{"compound": "monoclinic HfO2", "system": "(N_O + N_O) complex, at O sites with 3 Hf neighbors (average 2.08 Å) and 3 Hf neighbors (average 2.08 Å), spin moment 1 μB in the +3 charge state and 2 μB in the +2 charge state, with the +3 charge state in a metastable structure", "method": "r2SCAN meta-GGA", "remark": "it has rearranged away from the named sites; the spin is unsure; such barriers missed their lab check, and real ones can be far lower", "Marcus barrier for conduction-band electron capture by the +3 charge state [eV]": 1.04}
{"compound": "WC", "space_group": "P-6m2", "system": "Cd migration by the vacancy mechanism, on C's site, paired with a vacancy of C", "method": "optB86b-vdW on r2SCAN geometries", "remark": "the same calculation in r2SCAN missed its lab check; an upper bound", "diffusion activation energy at constant vacancy concentration [eV]": 2.41}